Simulation summary

compound	space group	method	magnetization M [μB per atom]
Pb4Pt3Cs	R-3m	DFT (r2SCAN)	0.00